DFT results

1. PtGe2 (010) on top of Ba3P4 (010): r²SCAN+rVV10 (remark: this method failed a lab check: work of separation) work of separation 1.07 J/m²
2. orthorhombic BaTiO3 (100) on top of Nd2O2Se (01-11): r²SCAN+rVV10 work of separation 1.50 J/m², shortest distance across 1.95 Å, interface dipole 0.55 eV
3. P63/mmc C(0001) on P63/mmc Ti2AlC(0001): r²SCAN+rVV10 work of separation 2.24 J/m², shortest distance across 2.20 Å, contact potential -0.63 eV
4. ZrTe (10-10) on top of La2BiO2 (101): r²SCAN+rVV10 work of separation 0.75 J/m², shortest distance across 3.24 Å, contact potential 2.80 eV
5. Pm-3m ScAl3(111) on R-3 ZnGeO3(0001): r²SCAN+rVV10 (remark: this method failed a lab check: work of separation) work of separation 1.12 J/m²
6. P42/mnm MgF2(100) on Amm2 BaTiO3(100): r²SCAN+rVV10 work of separation 0.65 J/m², shortest distance across 1.96 Å, interface dipole 0.64 eV
7. Ba3P4 (110) on top of Li2O (111): r²SCAN+rVV10 work of separation 0.38 J/m², shortest distance across 2.49 Å, interface dipole 0.63 eV
8. P42/mnm MgH2(100) on Fm-3m ZrO2(111): r²SCAN+rVV10 work of separation 1.26 J/m², shortest distance across 1.95 Å, interface dipole -0.21 eV
9. N-ended TaN (11−21) (ε-TaN type) with a Fe (110) overlayer: r²SCAN+rVV10 work of separation 3.38 J/m², work of adhesion (at most twice the metal's surface energy) 3.38 J/m², contact angle 79 degrees, spacing 1.43 Å
10. Dy (10-11) on top of InSb (110): r²SCAN+rVV10 (remark: this method failed a lab check: work of separation) work of separation 1.91 J/m²
11. R-3c Ga2O3(01-12) on P21/c La2SiO5(100): r²SCAN+rVV10 work of separation 1.57 J/m², shortest distance across 1.91 Å, interface dipole 2.40 eV
12. trigonal Si3N4 (10-10) on top of BaMg2P2 (0001): r²SCAN+rVV10 work of separation 1.99 J/m², shortest distance across 2.01 Å, interface dipole 1.17 eV